DFT results

Task: estimate the a mean-field microkinetic model on r2SCAN+rVV10//rev-vdW-DF2 (worse than guessing on published processes) result for thermal ALD of Ru on Ru(0001) from Ru(CH2CHCH2)2(cod), then O3, then H2 (doses: 10 Pa for 2 s then 100 Pa for 10 s then 100 Pa for 10 s, with 5 s purges, cod: 1,5-cyclooctadiene) (remark: this model missed its lab check; the model has no sink for the precursor's carbon, so any that stays limits growth).
Answer: lowest temperature of the ALD window (scanned from 50 to 400 °C) 200 °C

Task: estimate the a mean-field microkinetic model on r2SCAN+rVV10//rev-vdW-DF2 (worse than guessing on published processes) result for thermal ALD of Rh on Rh(111) using Rh(CH2CHCH2)3 and NH3 (doses: 10 Pa for 2 s then 100 Pa for 10 s, with 5 s purges) (remark: this model missed its lab check; the model has no sink for the precursor's carbon, so any that stays limits growth; the slab's lower magnetic state isn't used).
Answer: lowest temperature of the ALD window (scanned from 50 to 400 °C) 375 °C